{"formula": "monoclinic C5H5FBrN", "sg": "P21/m", "xc": "optB86b-vdW", "calculated Eg (direct) [eV]": 2.396}